| Crystal | Symmetry | Case | Theory | Remark | Isotropic ⁶⁹Ga hyperfine coupling a [MHz] | Axial ⁶⁹Ga hyperfine coupling b (A∥ = a + 2b) [MHz] |
|---|---|---|---|---|---|---|
| wurtzite GaN | P63mc | Li on Ga's site next to interstitial Li, charge 0, spin 1/2, about Cs symmetry, nucleus: Ga with 4 N at 1.94 to 1.95 Å, 4.36 Å from the atom with the most spin, mean of 2 alike | PBEsol on HSE06 geometries | the isotropic part lacks core polarization | -11.9 | 1.23 |
| beta-Ga2O3 | C2/m | Li-S pair (Li_Ga–S_O), charge -1, spin 1/2, on the Ga site with 4 O at a mean 1.84 Å and the O site with 3 Ga at a mean 1.91 Å, about Cs symmetry, nucleus: Ga with 4 O at 1.83 to 1.87 Å, 3.29 Å from the atom with the most spin, mean of 2 alike | r²SCAN on HSE06 geometries | this charge is never the stable one; the isotropic part lacks core polarization; in a test radical the isotropic part was over 25% off the all-electron value | -11.8 | 0.26 |